Simulation summary

[LDA] Pca2₁ HfO2 with 6.25% Ba on cation sites, compensated by vacancies on 3.12% of O sites, (111) film with ε_xx = ε_yy = -2% in the film plane, one quasirandom Hf30Ba2O62 supercell, monodomain, index 1 for the long axis, index 3 for the polarization direction relative to fluorite (remark: not checked against measurements): elastic constant C44 = 94 GPa, elastic constant C55 = 94 GPa, elastic constant C66 = 121 GPa
[harmonic transition-state theory on optB88-vdW//rev-vdW-DF2] splitting of surface-bound Si3H8 into adsorbed SiH3SiH2SiH2 and one hydrogen adatom on the silicon-terminated (10-12) face of NbSi2 precovered with 16.3 fluorine atoms per square nanometer, cell cross-section 1.53 nm^2 (remark: the same calculation in rev-vdW-DF2 missed its lab check on clean surfaces' barriers; the layer has a lower arrangement that the search missed; the barrier may be far too high, as the path may not begin at the reactant's lowest pose; the surface itself rearranges; counts from the reactant's rearranged layer; the top may be too high, as its layer is in a higher form than the reactant's; may include a further rebuilding of the surface): log10 of the reaction probability per collision from the gas (300 °C, if the layer doesn't block it) = -17.5
[LAK with a full core hole on r²SCAN geometries] amorphous indium gallium zinc oxide with an atomic ratio of In:Ga:Zn = 2:3:1, O atom (neighbours Ga at 1.76 Å (which has 3 O), In at 2.06 Å (6 O), Zn at 2.17 Å (5 O); 3.11 Å from the defect) at an O vacancy (charge +2; the missing O was bonded to 2 In and 2 Ga; nearest metals Ga at 2.4 Å, In at 2.5 Å, Ga at 2.6 Å, In at 2.9 Å and In at 3.6 Å), broadening width 1 eV, energies corrected to reproduce the experimental peak in ZnO (remark: such values missed their lab check; a learned potential made the glass): peak energy of the O K-edge absorption (5th of 5 peaks) = 545.5 eV
[r²SCAN with HSE06 band edges] ordered Sc0.125Al0.875N (space group #8), Sc-site Ce (Ce_Sc), ordered phase of the alloy, optimal growth conditions for incorporation, chemical potentials of -0.63 eV (Ce) and -1.59 eV (Sc) relative to their elemental references (remark: the host itself is unstable; the chemical potentials are unsure; not checked against measurements): formation energy with Fermi level at valence band top (charge +1) = -0.99 eV, formation energy with Fermi level at valence band top (charge 0) = 2.23 eV, formation energy with Fermi level at valence band top (charge -1) = 7.53 eV, formation energy with Fermi level in mid gap = 1.69 eV